Calculated properties

r²SCAN run on Ca₄BiS₂I in I4/mmm finished: direction-averaged hole mass mh (harmonic mean) = 0.427 m_e
MACE-MPA-0 (machine-learned potential) run on BaLa₂Ga₃ in P4/mmm (remark: without LO-TO splitting) finished: highest phonon wavenumber at q = 0 (without LO–TO splitting) = 117 cm-1